Relaxed structures from a DFT study of these cases:
- the reaction Ga* + F* + H(Me2amd)(g) → Ga(Me2amd)* + HF(g) (Me2amd = N,N'-dimethylacetamidinate) at a top Ga atom (originally bonded to 6 F) on GaF3(01-12) at its sixfold site
- the reaction Ga(Me2amd)* + 2 F* → Ga vacancy + GaF2(Me2amd)(g) (Me2amd = N,N'-dimethylacetamidinate) at a top Ga atom (originally bonded to 6 F) on GaF3(01-12) at its sixfold site
- the reaction Ga* + 3 F* → Ga vacancy + GaF3(g) at a top Ga atom (originally bonded to 6 F) on GaF3(01-12) at its sixfold site
- the reaction Ga* + 3 F* + H(Me2amd)(g) → Ga vacancy + GaF2(Me2amd)(g) + HF(g) (Me2amd = N,N'-dimethylacetamidinate) at a top Ga atom (originally bonded to 6 F) on GaF3(01-12) at its sixfold site
- the vacancy left by removing a top Ga atom (originally bonded to 6 F) and 3 F on GaF3(01-12) at its sixfold site
- the etch reaction GaF3(s) + H(Me2amd)(g) → GaF2(Me2amd)(g) + HF(g) (Me2amd = N,N'-dimethylacetamidinate) of bulk GaF3 (R-3c)
- a top Ga atom (originally bonded to 6 F) carrying 1 Me2amd (the surface has 1 F fewer; Me2amd = N,N'-dimethylacetamidinate) on GaF3(01-12) at its sixfold site

They can include metastable forms and reference structures, such as a clean host or a free molecule. Learned potentials proposed many of the starting structures, and made any amorphous part.

A slab (C4F143Ga48H9N2), relaxed in r2SCAN+rVV10 with the first 56 atoms held:
206
Lattice="14.2072 0 0 0.9766 14.1736 0 0 0 30" pbc="T T F"
F 6.819 0.623 6
F 13.922 0.623 6
F 3.511 4.167 6.001
F 10.614 4.166 6
F 7.306 7.71 6
F 14.411 7.71 6
F 3.999 11.253 6
F 11.103 11.253 6
F 2.131 0.551 7.268
F 9.235 0.551 7.268
F 4.355 1.89 7.332
F 11.459 1.89 7.331
F 5.927 4.095 7.269
F 13.031 4.095 7.268
F 1.047 5.433 7.332
F 8.151 5.433 7.331
F 2.62 7.638 7.269
F 9.723 7.638 7.268
F 4.843 8.977 7.332
F 11.947 8.977 7.331
F 6.415 11.182 7.269
F 13.519 11.181 7.269
F 1.536 12.52 7.332
F 8.639 12.52 7.331
Ga 0.254 0.226 7.605
Ga 7.357 0.226 7.605
Ga 4.05 3.77 7.606
Ga 11.153 3.77 7.605
Ga 0.742 7.313 7.606
Ga 7.846 7.313 7.605
Ga 4.538 10.857 7.606
Ga 11.642 10.857 7.605
Ga 3.792 0.278 8.02
Ga 10.896 0.278 8.02
Ga 0.484 3.821 8.02
Ga 7.588 3.821 8.02
Ga 4.28 7.365 8.02
Ga 11.384 7.365 8.02
Ga 0.973 10.908 8.02
Ga 8.076 10.908 8.02
F 7.137 2.047 8.249
F 14.241 2.047 8.249
F 2.252 3.317 8.225
F 9.355 3.317 8.225
F 3.829 5.591 8.25
F 10.933 5.591 8.249
F 6.048 6.86 8.226
F 13.151 6.86 8.225
F 7.626 9.134 8.249
F 14.729 9.134 8.25
F 2.74 10.403 8.226
F 9.844 10.403 8.225
F 4.318 12.678 8.249
F 11.421 12.678 8.249
F 6.536 13.947 8.225
F 13.639 13.947 8.225
F 4.58 3.437 9.459
F 11.67 3.447 9.466
F 1.223 7.029 9.517
F 8.378 6.989 9.462
F 5.072 10.529 9.456
F 12.159 10.538 9.468
F 1.753 14.069 9.458
F 8.855 14.077 9.467
F 3.416 0.88 9.709
F 10.515 0.879 9.709
F 7.218 4.422 9.712
F 14.314 4.412 9.709
F 3.926 7.976 9.706
F 11.03 7.969 9.714
F 7.701 11.515 9.708
F 14.796 11.497 9.711
F 2.467 4.409 10.847
F 6.272 7.977 10.848
F 2.949 11.51 10.83
F 5.768 0.883 10.86
F 12.865 0.887 10.851
F 1.015 2.229 10.857
F 8.116 2.244 10.879
F 9.565 4.43 10.867
F 4.845 5.773 10.857
F 11.911 5.789 10.879
F 1.502 9.318 10.94
F 8.606 9.336 10.871
F 10.047 11.525 10.857
F 5.297 12.872 10.863
F 12.393 12.878 10.876
F 13.376 7.986 10.957
Ga 0.464 0.462 11.206
Ga 7.571 0.469 11.216
Ga 4.27 4.01 11.206
Ga 11.374 4.013 11.218
Ga 8.068 7.556 11.211
Ga 4.747 11.092 11.198
Ga 11.852 11.1 11.22
Ga 0.974 7.54 11.344
Ga 4.022 0.469 11.475
Ga 11.126 0.478 11.478
Ga 0.722 4 11.471
Ga 7.823 4.019 11.481
Ga 4.531 7.549 11.469
Ga 11.624 7.567 11.487
Ga 1.202 11.098 11.471
Ga 8.307 11.107 11.475
F 2.214 0.051 11.826
F 9.316 0.058 11.833
F 3.743 2.298 11.839
F 10.83 2.303 11.84
F 6.016 3.594 11.832
F 13.114 3.575 11.821
F 7.535 5.848 11.841
F 2.755 7.065 11.787
F 9.808 7.149 11.83
F 4.24 9.383 11.836
F 11.306 9.399 11.841
F 6.498 10.692 11.824
F 13.594 10.699 11.843
F 0.905 12.934 11.819
F 8.018 12.935 11.847
F 0.416 5.8 11.854
F 0.086 1.093 12.975
F 7.196 1.105 12.99
F 3.899 4.646 12.976
F 10.997 4.645 12.99
F 7.704 8.203 12.984
F 4.373 11.752 12.959
F 11.463 11.753 12.985
F 0.733 8.051 13.135
F 4.563 0.12 13.233
F 11.655 0.139 13.239
F 1.27 3.609 13.216
F 8.347 3.672 13.244
F 5.121 7.204 13.211
F 12.105 7.215 13.248
F 1.773 10.839 13.212
F 8.847 10.768 13.237
F 3.035 8.171 14.244
F 2.477 1.019 14.443
F 13.384 4.552 14.43
F 6.759 11.682 14.415
F 9.568 1.035 14.453
F 4.863 2.429 14.461
F 11.95 2.444 14.487
F 6.262 4.561 14.48
F 1.594 5.897 14.46
F 8.611 5.982 14.468
F 5.374 9.548 14.484
F 12.405 9.557 14.469
F 13.836 11.742 14.459
F 2.04 13.082 14.491
F 9.131 13.078 14.516
F 10.06 8.088 14.554
Ga 4.955 11.346 14.633
Ga 0.665 0.698 14.661
Ga 7.769 0.708 14.677
Ga 4.458 4.227 14.661
Ga 11.583 4.249 14.677
Ga 8.249 7.776 14.671
Ga 12.043 11.348 14.67
Ga 1.348 7.723 14.991
Ga 4.695 7.774 15.037
Ga 4.271 0.681 15.083
Ga 11.373 0.684 15.095
Ga 0.986 4.207 15.053
Ga 8.071 4.217 15.1
Ga 11.92 7.765 15.098
Ga 1.432 11.324 15.062
Ga 8.546 11.312 15.084
F 13.73 7.292 15.288
F 0.881 9.561 15.266
F 13.226 0.244 15.372
F 6.129 0.25 15.378
F 0.516 2.353 15.42
F 2.844 3.746 15.386
F 9.926 3.801 15.369
F 4.295 5.913 15.411
F 6.577 7.364 15.38
F 8.086 9.454 15.429
F 3.324 10.881 15.354
F 10.394 10.899 15.389
F 4.806 12.999 15.439
F 11.869 13.016 15.448
F 7.615 2.374 15.457
F 11.433 5.905 15.463
F 3.926 1.228 16.701
F 11.009 1.246 16.705
F 0.588 4.629 16.703
F 7.724 4.801 16.708
F 11.63 8.322 16.729
F 1.188 11.832 16.72
F 8.115 11.799 16.705
N 1.979 7.674 16.847
N 4.218 8.419 16.766
H 6.192 9.119 16.864
H 14.469 6.587 17.346
C 3.029 8.3 17.375
C 5.267 9.205 17.424
H 5.005 10.269 17.486
C 0.852 7.391 17.764
H 14.417 8.266 17.901
H 5.468 8.851 18.435
H 1.219 7.046 18.728
C 2.908 8.913 18.744
H 3.406 9.879 18.765
H 1.873 9.066 19.024
H 3.385 8.281 19.497

A slab (C4F143Ga48H9N2), relaxed in r2SCAN+rVV10 with the first 56 atoms held:
206
Lattice="14.2072 0 0 0.9766 14.1736 0 0 0 30" pbc="T T F"
F 6.819 0.623 6
F 13.922 0.623 6
F 3.511 4.167 6.001
F 10.614 4.166 6
F 7.306 7.71 6
F 14.411 7.71 6
F 3.999 11.253 6
F 11.103 11.253 6
F 2.131 0.551 7.268
F 9.235 0.551 7.268
F 4.355 1.89 7.332
F 11.459 1.89 7.331
F 5.927 4.095 7.269
F 13.031 4.095 7.268
F 1.047 5.433 7.332
F 8.151 5.433 7.331
F 2.62 7.638 7.269
F 9.723 7.638 7.268
F 4.843 8.977 7.332
F 11.947 8.977 7.331
F 6.415 11.182 7.269
F 13.519 11.181 7.269
F 1.536 12.52 7.332
F 8.639 12.52 7.331
Ga 0.254 0.226 7.605
Ga 7.357 0.226 7.605
Ga 4.05 3.77 7.606
Ga 11.153 3.77 7.605
Ga 0.742 7.313 7.606
Ga 7.846 7.313 7.605
Ga 4.538 10.857 7.606
Ga 11.642 10.857 7.605
Ga 3.792 0.278 8.02
Ga 10.896 0.278 8.02
Ga 0.484 3.821 8.02
Ga 7.588 3.821 8.02
Ga 4.28 7.365 8.02
Ga 11.384 7.365 8.02
Ga 0.973 10.908 8.02
Ga 8.076 10.908 8.02
F 7.137 2.047 8.249
F 14.241 2.047 8.249
F 2.252 3.317 8.225
F 9.355 3.317 8.225
F 3.829 5.591 8.25
F 10.933 5.591 8.249
F 6.048 6.86 8.226
F 13.151 6.86 8.225
F 7.626 9.134 8.249
F 14.729 9.134 8.25
F 2.74 10.403 8.226
F 9.844 10.403 8.225
F 4.318 12.678 8.249
F 11.421 12.678 8.249
F 6.536 13.947 8.225
F 13.639 13.947 8.225
F 4.571 3.44 9.463
F 11.676 3.447 9.467
F 1.265 6.98 9.455
F 8.37 6.982 9.462
F 12.171 10.531 9.458
F 5.023 10.574 9.517
F 1.751 14.084 9.469
F 8.861 14.079 9.464
F 3.418 0.864 9.716
F 10.524 0.884 9.71
F 7.214 4.419 9.712
F 14.315 4.42 9.711
F 3.905 7.953 9.709
F 11.004 7.968 9.707
F 7.716 11.514 9.707
F 14.823 11.528 9.705
F 13.356 7.968 10.838
F 1.496 9.333 10.848
F 10.062 11.52 10.845
F 5.77 0.884 10.854
F 12.871 0.898 10.862
F 1.01 2.249 10.88
F 8.117 2.242 10.877
F 2.459 4.429 10.862
F 9.566 4.427 10.862
F 4.808 5.772 10.862
F 11.911 5.785 10.872
F 6.261 7.957 10.859
F 8.633 9.317 10.862
F 5.3 12.864 10.944
F 12.404 12.881 10.865
F 2.967 11.536 10.953
Ga 0.468 0.47 11.222
Ga 7.57 0.462 11.216
Ga 4.264 4.004 11.213
Ga 11.369 4.011 11.217
Ga 0.958 7.558 11.196
Ga 8.064 7.553 11.211
Ga 11.86 11.101 11.204
Ga 4.769 11.086 11.341
Ga 4.026 0.467 11.485
Ga 11.131 0.476 11.478
Ga 0.717 4.021 11.481
Ga 7.822 4.014 11.48
Ga 4.514 7.544 11.476
Ga 11.617 7.562 11.47
Ga 1.208 11.11 11.466
Ga 8.324 11.093 11.471
F 2.211 0.069 11.847
F 9.323 0.059 11.829
F 3.731 2.303 11.834
F 10.838 2.305 11.845
F 6.013 3.595 11.833
F 13.116 3.605 11.838
F 0.419 5.849 11.833
F 7.537 5.841 11.842
F 2.694 7.125 11.813
F 9.812 7.134 11.827
F 4.196 9.351 11.838
F 11.33 9.39 11.837
F 6.547 10.626 11.812
F 13.601 10.685 11.805
F 0.897 12.943 11.838
F 8.029 12.924 11.839
F 0.09 1.123 12.991
F 7.208 1.11 12.984
F 3.887 4.639 12.988
F 11 4.649 12.991
F 7.7 8.183 12.986
F 14.769 8.199 12.957
F 11.503 11.745 12.972
F 4.548 11.615 13.14
F 11.666 0.14 13.24
F 4.588 0.189 13.236
F 1.252 3.681 13.245
F 8.369 3.68 13.239
F 5.048 7.142 13.218
F 12.158 7.213 13.225
F 1.676 10.737 13.214
F 8.891 10.743 13.216
F 5.404 9.429 14.271
F 6.281 4.577 14.431
F 2.95 8.077 14.403
F 10.078 8.107 14.443
F 9.177 13.076 14.433
F 9.583 1.04 14.468
F 2.468 1.07 14.47
F 11.947 2.445 14.499
F 4.847 2.455 14.544
F 13.372 4.566 14.487
F 1.539 5.986 14.458
F 8.647 5.988 14.505
F 12.489 9.519 14.457
F 6.845 11.666 14.508
F 13.869 11.68 14.455
F 2.009 13.089 14.478
Ga 1.141 7.788 14.633
Ga 0.672 0.713 14.674
Ga 7.779 0.686 14.667
Ga 11.563 4.242 14.681
Ga 4.482 4.261 14.67
Ga 8.272 7.793 14.673
Ga 12.08 11.319 14.652
Ga 4.784 7.84 15.043
Ga 5.065 11.173 14.981
Ga 4.266 0.646 15.088
Ga 11.377 0.67 15.1
Ga 0.972 4.231 15.096
Ga 8.067 4.215 15.093
Ga 11.876 7.769 15.076
Ga 1.455 11.308 15.065
Ga 8.611 11.311 15.067
F 3.22 10.776 15.216
F 10.459 10.82 15.327
F 4.732 13.014 15.338
F 6.147 0.224 15.382
F 13.238 0.266 15.386
F 7.614 2.365 15.428
F 2.841 3.847 15.398
F 9.921 3.798 15.392
F 11.409 5.918 15.434
F 4.372 5.957 15.434
F 13.72 7.303 15.353
F 6.634 7.358 15.407
F 0.977 9.427 15.442
F 11.903 12.99 15.428
F 0.519 2.39 15.454
F 8.144 9.459 15.454
F 3.957 1.154 16.731
F 11.031 1.21 16.72
F 0.67 4.834 16.708
F 7.676 4.761 16.704
F 11.537 8.328 16.692
F 1.13 11.817 16.707
F 8.487 11.893 16.713
H 2.816 7.025 16.772
N 4.32 8.498 16.776
N 5.353 10.62 16.831
H 6.266 12.493 17.071
C 4.788 9.578 17.428
C 3.358 7.641 17.49
C 5.828 11.721 17.69
H 2.628 8.238 18.035
H 3.842 6.941 18.175
H 5.005 12.159 18.259
H 6.616 11.387 18.363
C 4.631 9.613 18.922
H 3.792 10.262 19.19
H 4.457 8.629 19.34
H 5.519 10.033 19.385

A slab (C4F143Ga48H9N2), relaxed in r2SCAN+rVV10 with the first 56 atoms held:
206
Lattice="14.2072 0 0 0.9766 14.1736 0 0 0 30" pbc="T T F"
F 6.819 0.623 6
F 13.922 0.623 6
F 3.511 4.167 6.001
F 10.614 4.166 6
F 7.306 7.71 6
F 14.411 7.71 6
F 3.999 11.253 6
F 11.103 11.253 6
F 2.131 0.551 7.268
F 9.235 0.551 7.268
F 4.355 1.89 7.332
F 11.459 1.89 7.331
F 5.927 4.095 7.269
F 13.031 4.095 7.268
F 1.047 5.433 7.332
F 8.151 5.433 7.331
F 2.62 7.638 7.269
F 9.723 7.638 7.268
F 4.843 8.977 7.332
F 11.947 8.977 7.331
F 6.415 11.182 7.269
F 13.519 11.181 7.269
F 1.536 12.52 7.332
F 8.639 12.52 7.331
Ga 0.254 0.226 7.605
Ga 7.357 0.226 7.605
Ga 4.05 3.77 7.606
Ga 11.153 3.77 7.605
Ga 0.742 7.313 7.606
Ga 7.846 7.313 7.605
Ga 4.538 10.857 7.606
Ga 11.642 10.857 7.605
Ga 3.792 0.278 8.02
Ga 10.896 0.278 8.02
Ga 0.484 3.821 8.02
Ga 7.588 3.821 8.02
Ga 4.28 7.365 8.02
Ga 11.384 7.365 8.02
Ga 0.973 10.908 8.02
Ga 8.076 10.908 8.02
F 7.137 2.047 8.249
F 14.241 2.047 8.249
F 2.252 3.317 8.225
F 9.355 3.317 8.225
F 3.829 5.591 8.25
F 10.933 5.591 8.249
F 6.048 6.86 8.226
F 13.151 6.86 8.225
F 7.626 9.134 8.249
F 14.729 9.134 8.25
F 2.74 10.403 8.226
F 9.844 10.403 8.225
F 4.318 12.678 8.249
F 11.421 12.678 8.249
F 6.536 13.947 8.225
F 13.639 13.947 8.225
F 4.575 3.44 9.459
F 11.676 3.447 9.466
F 1.265 6.985 9.462
F 8.375 6.979 9.459
F 12.168 10.531 9.459
F 5.023 10.571 9.513
F 1.75 14.084 9.466
F 8.859 14.077 9.463
F 3.414 0.869 9.712
F 10.519 0.884 9.708
F 7.214 4.421 9.711
F 14.312 4.423 9.709
F 3.908 7.945 9.715
F 11.016 7.966 9.711
F 7.716 11.513 9.708
F 14.819 11.525 9.705
F 5.768 0.883 10.848
F 10.06 11.517 10.848
F 12.866 0.897 10.855
F 8.114 2.239 10.876
F 1.009 2.25 10.874
F 2.458 4.433 10.852
F 9.566 4.425 10.861
F 4.813 5.775 10.867
F 11.916 5.785 10.874
F 6.264 7.955 10.861
F 13.367 7.973 10.863
F 1.497 9.334 10.856
F 8.635 9.316 10.858
F 2.963 11.537 10.946
F 5.297 12.864 10.938
F 12.399 12.879 10.867
Ga 0.463 0.473 11.218
Ga 7.566 0.459 11.216
Ga 4.263 4.007 11.206
Ga 11.37 4.01 11.217
Ga 0.969 7.559 11.211
Ga 8.07 7.55 11.205
Ga 11.857 11.098 11.208
Ga 4.765 11.087 11.334
Ga 4.021 0.47 11.477
Ga 11.127 0.475 11.477
Ga 0.718 4.023 11.477
Ga 7.821 4.011 11.477
Ga 4.521 7.546 11.489
Ga 11.625 7.56 11.477
Ga 1.205 11.113 11.467
Ga 8.321 11.091 11.475
F 2.207 0.069 11.839
F 9.319 0.057 11.828
F 3.728 2.307 11.826
F 10.837 2.304 11.843
F 6.011 3.596 11.83
F 13.116 3.604 11.836
F 0.423 5.849 11.835
F 7.542 5.839 11.842
F 2.702 7.132 11.839
F 9.818 7.131 11.825
F 4.196 9.354 11.838
F 11.329 9.387 11.84
F 6.543 10.624 11.809
F 13.597 10.685 11.808
F 0.892 12.946 11.833
F 8.028 12.922 11.842
F 7.203 1.102 12.986
F 14.283 1.126 12.982
F 3.881 4.644 12.975
F 11.001 4.648 12.992
F 0.613 8.196 12.987
F 7.708 8.182 12.974
F 11.493 11.741 12.977
F 4.534 11.607 13.132
F 11.659 0.137 13.238
F 4.592 0.196 13.221
F 1.251 3.68 13.239
F 8.367 3.665 13.235
F 5.017 7.169 13.243
F 12.178 7.21 13.23
F 1.671 10.749 13.215
F 8.886 10.744 13.223
F 5.386 9.428 14.318
F 2.453 1.085 14.426
F 6.281 4.578 14.427
F 1.535 5.988 14.45
F 10.1 8.116 14.418
F 9.569 1.033 14.46
F 11.943 2.442 14.489
F 4.853 2.458 14.52
F 13.372 4.564 14.49
F 8.71 5.962 14.472
F 12.475 9.521 14.466
F 6.831 11.667 14.481
F 13.851 11.685 14.462
F 1.998 13.094 14.469
F 9.154 13.071 14.49
Ga 8.309 7.764 14.644
Ga 0.661 0.715 14.664
Ga 7.764 0.687 14.674
Ga 11.563 4.239 14.681
Ga 4.479 4.261 14.651
Ga 1.152 7.786 14.679
F 2.974 8.083 14.664
Ga 12.062 11.321 14.661
Ga 5.049 11.194 14.973
Ga 4.244 0.665 15.066
Ga 11.366 0.671 15.096
Ga 0.977 4.23 15.09
Ga 8.075 4.215 15.082
Ga 4.848 7.83 15.121
Ga 11.886 7.765 15.081
Ga 1.442 11.314 15.069
Ga 8.578 11.288 15.081
F 3.205 10.766 15.221
F 6.688 7.246 15.337
F 10.437 10.83 15.344
F 4.694 13.04 15.284
F 6.123 0.242 15.386
F 13.226 0.27 15.382
F 0.514 2.388 15.448
F 7.613 2.369 15.433
F 2.844 3.832 15.381
F 9.924 3.786 15.396
F 11.411 5.915 15.437
F 4.341 5.953 15.414
F 13.724 7.3 15.382
F 8.125 9.42 15.435
F 0.931 9.45 15.433
F 11.886 12.994 15.431
F 3.904 1.185 16.701
F 11.013 1.22 16.712
F 0.688 4.806 16.712
F 7.676 4.783 16.686
F 11.514 8.319 16.692
F 1.133 11.847 16.706
F 8.393 11.815 16.739
N 5.325 10.734 16.839
N 4.77 8.424 16.948
H 6.247 12.598 17.057
H 5.079 6.401 17.42
C 4.935 9.644 17.491
C 5.63 11.931 17.648
C 4.653 7.286 17.883
H 4.725 12.467 17.945
H 3.614 7.07 18.146
H 6.217 11.668 18.524
H 5.224 7.46 18.791
C 4.648 9.78 18.966
H 4.265 10.773 19.178
H 3.909 9.054 19.286
H 5.551 9.637 19.565

A slab (C4F143Ga48H9N2), relaxed in r2SCAN+rVV10 with the first 56 atoms held:
206
Lattice="14.2072 0 0 0.9766 14.1736 0 0 0 30" pbc="T T F"
F 6.819 0.623 6
F 13.922 0.623 6
F 3.511 4.167 6.001
F 10.614 4.166 6
F 7.306 7.71 6
F 14.411 7.71 6
F 3.999 11.253 6
F 11.103 11.253 6
F 2.131 0.551 7.268
F 9.235 0.551 7.268
F 4.355 1.89 7.332
F 11.459 1.89 7.331
F 5.927 4.095 7.269
F 13.031 4.095 7.268
F 1.047 5.433 7.332
F 8.151 5.433 7.331
F 2.62 7.638 7.269
F 9.723 7.638 7.268
F 4.843 8.977 7.332
F 11.947 8.977 7.331
F 6.415 11.182 7.269
F 13.519 11.181 7.269
F 1.536 12.52 7.332
F 8.639 12.52 7.331
Ga 0.254 0.226 7.605
Ga 7.357 0.226 7.605
Ga 4.05 3.77 7.606
Ga 11.153 3.77 7.605
Ga 0.742 7.313 7.606
Ga 7.846 7.313 7.605
Ga 4.538 10.857 7.606
Ga 11.642 10.857 7.605
Ga 3.792 0.278 8.02
Ga 10.896 0.278 8.02
Ga 0.484 3.821 8.02
Ga 7.588 3.821 8.02
Ga 4.28 7.365 8.02
Ga 11.384 7.365 8.02
Ga 0.973 10.908 8.02
Ga 8.076 10.908 8.02
F 7.137 2.047 8.249
F 14.241 2.047 8.249
F 2.252 3.317 8.225
F 9.355 3.317 8.225
F 3.829 5.591 8.25
F 10.933 5.591 8.249
F 6.048 6.86 8.226
F 13.151 6.86 8.225
F 7.626 9.134 8.249
F 14.729 9.134 8.25
F 2.74 10.403 8.226
F 9.844 10.403 8.225
F 4.318 12.678 8.249
F 11.421 12.678 8.249
F 6.536 13.947 8.225
F 13.639 13.947 8.225
F 4.569 3.443 9.465
F 11.689 3.426 9.453
F 1.271 6.985 9.463
F 8.332 7.01 9.483
F 12.178 10.536 9.453
F 5.017 10.578 9.522
F 1.749 14.082 9.47
F 8.86 14.078 9.462
F 3.412 0.866 9.715
F 10.52 0.876 9.712
F 7.21 4.418 9.708
F 14.325 4.415 9.715
F 3.913 7.945 9.718
F 11.01 8.003 9.684
F 7.714 11.504 9.711
F 14.822 11.522 9.709
F 5.764 0.89 10.846
F 9.575 4.405 10.836
F 11.944 5.765 10.818
F 13.372 7.96 10.824
F 12.865 0.887 10.865
F 1.011 2.245 10.885
F 8.121 2.24 10.865
F 2.464 4.431 10.873
F 4.81 5.779 10.879
F 6.258 7.97 10.916
F 1.496 9.329 10.871
F 8.639 9.313 10.917
F 10.063 11.513 10.851
F 12.394 12.871 10.884
F 2.958 11.539 10.955
F 5.291 12.866 10.952
Ga 0.465 0.467 11.221
Ga 7.563 0.467 11.211
Ga 4.273 4.007 11.217
Ga 11.378 4.004 11.192
Ga 0.963 7.554 11.214
Ga 11.859 11.09 11.2
Ga 8.062 7.549 11.276
Ga 4.759 11.088 11.348
Ga 11.619 7.539 11.416
Ga 4.022 0.473 11.482
Ga 11.122 0.471 11.48
Ga 0.725 4.018 11.489
Ga 7.829 4.011 11.469
Ga 4.512 7.551 11.496
Ga 1.206 11.108 11.474
Ga 8.314 11.097 11.477
F 9.835 7.026 11.704
F 2.207 0.068 11.846
F 9.314 0.062 11.833
F 3.728 2.308 11.837
F 10.846 2.301 11.841
F 6.019 3.582 11.828
F 13.121 3.6 11.838
F 0.425 5.844 11.843
F 7.523 5.818 11.846
F 2.693 7.133 11.845
F 4.178 9.357 11.844
F 11.375 9.368 11.813
F 6.533 10.638 11.825
F 13.601 10.685 11.811
F 0.895 12.94 11.845
F 8.016 12.937 11.825
F 0.078 1.12 12.99
F 7.2 1.14 12.974
F 3.9 4.649 12.994
F 11.018 4.655 12.963
F 14.763 8.197 12.991
F 11.484 11.684 12.995
F 7.751 8.105 13.062
F 4.499 11.617 13.147
F 11.642 0.099 13.241
F 4.594 0.202 13.233
F 8.412 3.688 13.223
F 12.224 7.167 13.151
F 1.664 10.735 13.232
F 8.876 10.819 13.226
F 1.258 3.677 13.258
F 5.009 7.158 13.258
F 10.137 8.309 13.839
F 5.359 9.454 14.285
F 2.46 1.075 14.427
F 11.963 2.402 14.412
F 6.327 4.596 14.383
F 13.807 11.594 14.441
F 9.152 13.137 14.424
F 9.581 1.061 14.478
F 4.857 2.477 14.544
F 13.379 4.504 14.515
F 1.378 5.994 14.504
F 8.798 6.015 14.477
F 6.787 11.726 14.48
F 1.989 13.073 14.475
Ga 11.577 4.185 14.634
F 2.89 7.993 14.63
Ga 0.671 0.698 14.664
Ga 7.764 0.748 14.666
Ga 4.527 4.285 14.665
Ga 1.039 7.788 14.701
Ga 12.016 11.347 14.699
Ga 8.531 7.849 14.781
F 12.317 9.492 14.829
Ga 11.618 7.716 14.893
Ga 5.024 11.194 14.99
Ga 4.25 0.666 15.074
Ga 11.376 0.678 15.091
Ga 0.982 4.197 15.124
Ga 8.114 4.282 15.055
Ga 4.885 7.833 15.083
Ga 1.42 11.3 15.072
Ga 8.541 11.396 15.062
F 3.183 10.778 15.278
F 4.684 13.042 15.324
F 6.132 0.276 15.388
F 13.233 0.253 15.372
F 7.624 2.424 15.418
F 9.955 3.775 15.383
F 2.864 3.901 15.388
F 11.447 5.884 15.368
F 6.781 7.411 15.386
F 13.504 7.41 15.392
F 8.169 9.552 15.413
F 10.39 10.929 15.399
F 0.539 2.358 15.479
F 4.479 5.949 15.481
F 0.9 9.438 15.478
F 11.906 13.018 15.471
F 10.14 7.84 16.097
F 3.903 1.189 16.706
F 11.071 1.281 16.699
F 7.727 4.822 16.668
F 1.036 11.841 16.692
F 8.402 12.001 16.702
F 0.677 4.767 16.75
N 4.499 8.48 16.839
N 5.384 10.675 16.839
H 3.039 6.978 16.969
H 6.132 12.624 17.059
C 4.958 9.581 17.459
C 3.686 7.545 17.635
C 5.795 11.811 17.686
H 4.295 6.818 18.179
H 3.047 8.079 18.335
H 6.638 11.552 18.324
H 4.958 12.166 18.292
C 4.973 9.575 18.964
H 5.889 10.034 19.326
H 4.91 8.572 19.368
H 4.143 10.168 19.358
